DFT results

Crystal & Space group & Theory & B$_{0}$ [GPa] \\
\hline
CuRbF$_{5}$ & P4/mmm & r2SCAN & 33 \\
BiInTeO6 & P-31c & r2SCAN & 138 \\
Na3Co2SbO6 & C2/m & r²SCAN+U & 113 \\
GaIn$_{3}$Sb$_{4}$ & I-42m & r²SCAN+rVV10 & 48 \\
TiSiO$_{4}$ & F-43m & r2SCAN & 121 \\
RuTmP & Pnma & r2SCAN & 167 \\
AlFe$_{5}$Si$_{4}$ & P2$_{1}$2$_{1}$2$_{1}$ & r2SCAN & 195 \\
L12-ordered Pt$_{3}$Co & - & r2SCAN & 244 \\
Pd$_{4}$CaP$_{2}$ & P4$_{2}$/mnm & r2SCAN & 144 \\
Ir$_{2}$BaSi$_{2}$ & P2$_{1}$/c & r2SCAN & 129 \\
TiCoSi & Pnma & PBEsol & 198 \\
double perovskite ReFeMn$_{2}$O$_{6}$ & - & r²SCAN+U & 153 \\
Ca8La8Fe8Sn7GeO48 & P1 & r²SCAN+U & 172 \\
CuCsS$_{4}$ & P2$_{1}$2$_{1}$2$_{1}$ & r²SCAN+rVV10 & 21 \\
BiGd$_{3}$O$_{4}$Br$_{4}$ & Amm2 & r2SCAN & 30 \\
L12 Zn$_{3}$Nb & - & PBEsol & 140 \\